First-principles data

When K3CrO4 (I-42m) is calculated with r2SCAN+U, the current spin polarization along the optimal direction is 0.0 %, the maximal altermagnetic spin-splitting energy is 0.00 eV and the avg. altermagnetic splitting ΔE_avg is 0.000 eV.
When Pu2C3-type Ce₂C₃ is calculated with DFT (PBE), the shear modulus is 70.5 GPa and the tensile modulus is 176 GPa.
When CaAgAs (P6̄2m, #189) is calculated with r2SCAN+rVV10, the net magnetization is 0.00 μB per atom.
We ran DFT (r2SCAN) on LiCoPdF₆ (R3, #146) and found that its maximum atomic magnetic moment μ_max is 2.98 μ_B, its volume magnetization μ0M is 0.21 T and its FM stabilisation energy against the most favourable competing order is -12 meV per magnetic atom.
When Sn₂P₂Se₆ (P2₁/c, #14) is calculated with r2SCAN+rVV10, the theoretical density is 4.97 g/cm^3, the energy relative to the most stable decomposition products is 12 meV/atom and the cohesive energy Ec is 3.32 eV atom⁻¹. Measurements on it find a density of 5.056 g/cm³ (single crystal, calculated from X-ray cell).
When GdFeNi₄ (P6̄m2, #187) is calculated with DFT (r2SCAN), the net magnetization is 0.45 μB per atom. Measurements on GdFeNi4 (P6/mmm) find a saturation moment per atom of 0.542 μB.
We ran DD-r2SCANH with spin-orbit coupling on Sr2(SO4)2·H2O (P3121) and found that its energy by which the lowest direct gap exceeds the band gap with the DD-r2SCANH functional is 0.00 eV.
We ran DFT (PBE) on La₃Ir₅Si (C2/m, #12) and found that its formation energy is -0.77 eV atom⁻¹.